| compound | space group | system | theory | remark | result |
|---|---|---|---|---|---|
| beryllium cadmium zinc selenide BeCd2ZnSe4 | #160 | - | DFT-PBEsol | - | elastic constant C13 40.63 GPa; elastic constant C33 118.6 GPa; elastic constant C44 17.44 GPa; Poisson's ratio (Hill average) 0.341; longitudinal speed of sound in a polycrystal 3.990 km/s; transverse speed of sound in a polycrystal 1.959 km/s |
| Ba3 Hf1 O9 Ti1 Zr1 | #156 | - | r2SCAN+D3(BJ)-ATM | - | volume 13.9 Å³/atom |
| intermetallic ScZr2Al | #123 | - | optPBE-vdW | doubtful | mean Fermi velocity 2.270 10⁵ m/s |
| zirconium titanium selenide ZrTi2Se6 | #148 | ε_biax = +4.5% in the (0001) plane | DFT (LDA) | - | computed band gap 0.00 eV |
| intermetallic Ti6Nb2VZn3 | #65 | ε_biax = +1.2% in the (001) plane | DFT-r2SCAN | - | lowest optical phonon at the zone centre (negative if imaginary) 39.07 cm⁻¹ |
| intermetallic Co3IrPt8 | #12 | - | HISS | - | volume 14.5 Å³/atom |
| ordered Cd0.6Hg0.4Se | #119 | uniaxial strain ε = +1% along [100] | DFT-r2SCAN | - | volume 29.2 Å³/atom |
| TaSi3Ge4 | R3m | - | DFT-PBEsol | without LO-TO splitting | highest zone-center phonon frequency 395 cm-1 |
| Mg3Cd | Fm-3m | - | DFT-r2SCAN | - | lowest optical phonon at the zone centre (negative if imaginary) 116.2 cm⁻¹ |
| ScIr2Ga | Fm-3m | - | DFT-r2SCAN | - | lowest optical phonon at the zone centre (negative if imaginary) 156.1 cm⁻¹ |
| F4 H2 K1 Rb1 | #97 | - | DFT-PBEsol | - | static dielectric constant 6.7 |
| HfTa2Pt2S10 | C2/m | +0.75% biaxial strain in the (100) plane | HSE06+D3(BJ) | - | density of states within about 0.4 eV of the Fermi level 0.231 states/eV per atom; energy relative to the unstrained cell 1.109 meV/atom; mean in-plane stress, positive in tension 1.206 GPa |
| ordered In0.5Al0.5S | #15 | - | PET-OMAD-S (machine-learned potential) | - | shear modulus (Hill average) 11.50 GPa; Young's modulus (Hill average) 29.81 GPa; Poisson's ratio (Hill average) 0.297; longitudinal speed of sound in a polycrystal 3.284 km/s; transverse speed of sound in a polycrystal 1.766 km/s; elastic Debye temperature 205.8 K |
| lead vanadium oxide Pb2VO4 | #139 | - | rMS-RPBEl | - | formation energy -1.42 eV/atom |
| Cd3 Mg1 Se1 Te3 | #25 | - | DFT-r2SCAN | - | lowest optical phonon at the zone centre (negative if imaginary) 33.95 cm⁻¹; mean lattice thermal conductivity at 300 K 4.358 W/(m K); mean lattice thermal conductivity at 300 K with a single isotope of each element 4.428 W/(m K) |
| Ca4 Cl5 P1 | #12 | uniaxial strain ε = -1% along [100] | DFT-r2SCAN | - | energy relative to the unstrained cell 0.596 meV/atom; uniaxial stress, positive in tension -0.703 GPa |
| GeSi2N4 | Fd-3m | at 5 GPa | DFT-PBEsol | - | volume 8.6 Å³/atom |
| potassium niobium ruthenium oxide K2NbRuO6 | #225 | - | SevenNet-0 (machine-learned potential) | - | bulk modulus 170 GPa |
| intermetallic Pd5Pb | #155 | - | EAM (force field) | - | volume 17.0 Å³/atom |
| Li2 O4 Rb2 Si1 | #12 | - | DFT-HSE06 | - | computed band gap 5.30 eV |
| ordered Zr0.25Ti0.75Te2 | #166 | - | WC | - | computed band gap 0.00 eV |
| lithium barium arsenide LiBaAs | #187 | - | WC | - | volume 26.4 Å³/atom |
| copper aluminum fluoride CuAlF6 | #148 | - | DFT-r2SCAN | doubtful: two programs disagree under PBEsol | hole mass (harmonic mean over directions) 5.163 m_e |
| C2 N3 Ta2 W3 | #156 | - | DFT-PBEsol | without LO-TO splitting | highest zone-center phonon frequency 718 cm-1 |
| strontium silver platinum germanide SrAg2PtGe | #107 | - | DFT-HSE06 | - | density of states within about 0.2 eV of the Fermi level 0.391 states/eV per atom |
| Sr2Fe2OSe2F2 | I4/mmm | - | DFT-HSE06 | - | net magnetic moment 0.89 μB/atom |
| ordered Hg0.5Cd0.5Te | #26 | - | DFT (LDA) | - | volume 33.5 Å³/atom |
| lead hafnium titanium oxide Pb2HfTiO6 | #146 | - | DFT-PBEsol | - | static dielectric constant 20.6 |
| dimagnesium silicate (Mg2SiO4) | #164 | ε_biax = +1% in the (0001) plane | DFT-r2SCAN | - | energy relative to the unstrained cell 1.304 meV/atom; mean in-plane stress, positive in tension 2.398 GPa |
| MgSc2O4 | Cmcm | - | MACE-MPA-0 (machine-learned potential) | - | formation energy -3.34 eV/atom |
| intermetallic MgSc2Ru | #123 | at the lattice parameters of MgSc2Zr | MACE-MPA-0 (machine-learned potential) | - | lowest optical phonon at the zone centre (negative if imaginary) 93.78 cm⁻¹ |
| kesterite-type Li2CuPS4 | - | - | DFT-HSE06 | - | volume 18.8 Å³/atom |